DFT results

When K$_{2}$Cu intermetallic (P6/mmm) is calculated with SCAN+rVV10, the density of states N(E) averaged over approximately E$_{F}$ ± 0.2 eV is 0.391 states/eV per atom and the average v$_{F}$ is 6.407 10⁵ m/s. When RuPd3 (Pm-3m) is calculated with PBEsol+SOC, the density of states N(E) averaged over approximately E$_{F}$ ± 0.2 eV is 1.566 states/eV per atom.